Computed values

scalar-relativistic r2SCAN gives the isolated neutral Fe–Tc diatomic system (lowest-energy electronic state found) a highest occupied one-electron energy level at an internuclear separation of 1.2 Å of -3.70 eV, a highest occupied one-electron energy level at an internuclear separation of 1.3 Å of -3.75 eV, a highest occupied one-electron energy level at an internuclear separation of 1.4 Å of -2.55 eV, a highest occupied one-electron energy level at an internuclear separation of 1.5 Å of -2.74 eV, a highest occupied one-electron energy level at an internuclear separation of 1.6 Å of -3.30 eV and a highest occupied one-electron energy level at an internuclear separation of 1.8 Å of -3.89 eV.

ωB97M-V//ωB97X-D3(BJ) predicts that the gas-phase ion-pair formation e⁻ + CuCp(OH) → CuCp⁺ + OH⁻ + e⁻ (remark: not checked against measurements; the double hybrid and the other functionals disagree) has a thermochemical reaction threshold ΔE(0 K) of 8.64 eV.

DFT-r2SCAN predicts that a free-standing (111) nanofilm (thickness 0.78 nm) of ruthenium aluminide (RuAl) (Pm-3m) (9 atomic layers thick, Al-terminated top and bottom, top side covered with 6.5 ordered O adatoms per nm²) has an optimized spacing between layers 1 and 2, counted from the top surface of 0.665 angstrom, an optimized spacing between layers 2 and 3, counted from the top surface of 1.033 angstrom and an optimized spacing between layers 3 and 4, counted from the top surface of 0.783 angstrom.

harmonic transition-state theory on RPBE//rev-vdW-DF2 gives the reaction B2* → 2 B* on Rh(111) a log10(k_f/s⁻¹) at 200 °C of 6.5, a log10(k_f/s⁻¹) at 300 °C of 7.6, a log10(k_f/s⁻¹) at 400 °C of 8.4 and a log10(k_rev/s⁻¹) at 300 °C, per site at unit coverages of 7.8.

PBEsol + Kubo-Greenwood gives randomly placed O atoms on N sites in TiN (Fm-3m) (12.0 per 100 lattice sites, or 24% of the N sites, atoms at rest, averaged over directions) (remark: not checked against measurements) a residual (zero-temperature) resistivity of 35.0 μΩ·cm and a specific residual resistivity of the defects ρ_0/c of 2.9 μΩ cm per % of sites.

rev-vdW-DF2 predicts that the Ag_n cluster (n = 6) on a clean wurtzite ZnO(10-10) slab (putative global minimum, unreacted with the surface) (remark: the same calculation in r2SCAN+rVV10 missed its lab check) has an average adatom–adatom binding energy per atom of the cluster, isolated-adatom reference (positive = attractive) of 0.85 eV, a dissociation energy for loss of one atom as an isolated adatom of 0.95 eV, an energy per atom relative to the bulk metal of 0.77 eV, a per-atom atomization energy of the supported cluster, to free atoms and the bare surface of 2.00 eV, a fragmentation energy into adsorbed clusters of 4 and 2 atoms of 0.50 eV and a fragmentation energy into adsorbed clusters of 3 and 3 atoms of 1.10 eV.

harmonic transition-state theory on r2SCAN+rVV10//rev-vdW-DF2 predicts that the reaction Ru(chd)(CO)3* + O* → Ru(CO)3* + cyclo[CH(O)CH2CH2CHCHCH]* on Ru(0001) (chd: 1,3-cyclohexadiene) (remark: the same calculation in rev-vdW-DF2 missed its lab check on barriers; only an estimate, as no saddle converged) has a log10(k_f/s⁻¹) at 200 °C, per site at unit coverages of -15.3, a log10(k_f/s⁻¹) at 300 °C, per site at unit coverages of -9.9, a log10(k_f/s⁻¹) at 400 °C, per site at unit coverages of -6.1 and a log10(k_rev/s⁻¹) at 300 °C, per site at unit coverages of -7.7.

ωB97X-D3(BJ) predicts that the product complex of the gas-phase reaction Hf(CH3)2Cp2 + Si(O)(OSiH3)3 → Hf(CH2)(CH3)Cp2 + Si(OH)(OSiH3)3 (doublet; second reactant: a molecular model of a non-bridging oxygen, which is an Si-O radical; surface modeled: silica) has a ΔS(298 K, 1 bar) relative to separated reactants of -208.1 J/(mol K), a net charge of the first reactant fragment from Hirshfeld population analysis of 0.22 e and a net spin population on the first reactant fragment of 0.95.